Task: estimate the PET-MAD-S 1.6 (machine-learned potential) result for Rb2AgAuH6 in I4/mmm.
Answer: volume 15.6 Å³/atom

Q: What does DFT-PBEsol give for AlTi3Ag3Co in C222?
A: The spin polarisation near the Fermi level is 9.01 % and the largest spin moment on one atom is 0.659 μB.

Task: estimate the HSE06+D3 result for C10H16N2Se2 in P-1 (at 1 GPa).
Answer: volume 9.8 Å³/atom

Q: What does DFT (LDA) give for Mn4LaCaAs4 in P4/mmm?
A: The density of states within about 0.2 eV of the Fermi level is 1.165 states/eV per atom, the spin polarisation near the Fermi level is 17.45 % and the largest spin moment on one atom is 2.551 μB.

Q: What does DFT-PBEsol give for Al4MoNb3 in Fmm2?
A: The density of states within about 0.4 eV of the Fermi level is 0.698 states/eV per atom.

Q: What does DFT (r2SCAN) give for Ni4NdSi in Cmmm (remark: doubtful: it includes the strain energy of another functional's geometry)?
A: The formation energy is -0.53 eV/atom.

Task: estimate the B3PW91 result for ZrIn4Te4 in P-1 (+2% uniaxial strain along [001], other dimensions held).
Answer: calculated smallest direct gap 0.609 eV

Task: estimate the hybrid DFT (HSE06) result for Pu2SOF2 in P-4m2.
Answer: magnetic moment 1.67 μB/atom

Task: estimate the hybrid DFT (HSE06) result for NaAlS2 in P-3m1.
Answer: formation energy -1.29 eV/atom

Task: estimate the DFT-PBEsol result for gadolinium niobate in C2/c (+3% biaxial strain in the (001) plane).
Answer: volume 12.8 Å³/atom

Task: estimate the DFT (r2SCAN) result for Ga4NP2As in P3m1 (P3m1 order with 20% unlike pairs).
Answer: density of states within about 0.4 eV of the Fermi level 0.050 states/eV per atom

Q: What does DFT (r2SCAN) give for RuCo2CuAl4 in R-3m?
A: The volume is 12.2 Å³/atom.

Task: estimate the CHGNet 0.3.0+D3(BJ) (machine-learned potential) result for C6H16ClN in P31c.
Answer: lowest optical phonon at the zone centre (negative if imaginary) 37.10 cm⁻¹

Q: What does HSE06+D3 give for Pt2SnSSe5 in P3m1 (-3.6% biaxial strain in the (0001) plane, other dimensions held)?
A: The calculated smallest direct gap is 1.524 eV, the energy relative to the unstrained cell is 39.76 meV/atom and the mean in-plane stress, positive in tension is -8.432 GPa.

Q: What does MACE-MPA-0 (machine-learned potential) give for Ba4PBiSe in I4mm (remark: without LO-TO splitting)?
A: The highest zone-center phonon is 197 cm-1.

Q: What does DFT (r2SCAN) give for ScTiP2 in P4/mmm?
A: The density is 3.770 g/cm³, the mean distance to the nearest neighbour is 2.561 Å, the lattice constant a is 3.648 Å, the lattice constant c is 5.121 Å and the mean distance from the Ti site to its 6 nearest neighbours is 2.573 Å.

Task: estimate the MACE-MPA-0 (machine-learned potential) result for Sn3Ru4Mn in I4/mmm.
Answer: elastic Debye temperature 365.7 K

Task: estimate the DFT-PBEsol result for Pt3Zr in Pm-3m (on the lattice of LaPt3).
Answer: density of states within about 0.2 eV of the Fermi level 0.248 states/eV per atom and mean Fermi velocity 2.855 10⁵ m/s

Q: What does hybrid DFT (HSE06) give for WLi8Se3O16 in P2 (remark: doubtful: two programs disagree under PBEsol)?
A: The mean distance from the W site to its 6 nearest neighbours is 1.940 Å.

Q: What does WC give for MoW5N6 in P3m1 (+1% biaxial strain in the (0001) plane)?
A: The density of states within about 0.4 eV of the Fermi level is 0.685 states/eV per atom.

Q: What does TASK give for Pb4S3Se in Pmm2?
A: The calculated band gap is 1.86 eV.

Task: estimate the DFT (LDA) result for MnSb4Se7 in C2/m (spins up-up-down).
Answer: magnetic moment 0.14 μB/atom

Q: What does DFT (r2SCAN) give for Ti3ZrO8 in Pm (+2.4% uniaxial strain along [010])?
A: The hole mass (harmonic mean over directions) is 1.505 m_e, the energy relative to the unstrained cell is 6.229 meV/atom and the uniaxial stress, positive in tension is 7.008 GPa.

Task: estimate the BEEF-vdW result for SnVW2S8 in Imm2 (-0.75% biaxial strain in the (010) plane).
Answer: density of states within about 0.4 eV of the Fermi level 0.242 states/eV per atom, spin polarisation near the Fermi level 31.92 % and largest spin moment on one atom 1.144 μB